Computed values

* HfSn2S2Se4 in C2/m, monoclinic, ultrathin sheet, thickness of 2 layers: rev-vdW-DF2 electron affinity 5.7 eV
* (11-20)-oriented Ti4InGeN2 surface in P-6m2, hexagonal, d_slab = 6.0 Å: HSE06 hybrid DFT density of states within about 0.2 eV of the Fermi level 0.345 states/eV per atom
* (100)-oriented Zr2PtSi2 surface in Immm, orthorhombic, d_slab = 7.6 Å: r2SCAN meta-GGA surface energy 2.3 J/m²
* RbCo3O6 in C2/m, monoclinic: PET-OMat-S (machine-learned potential) (remark: without LO-TO splitting) highest zone-center phonon frequency 572 cm⁻¹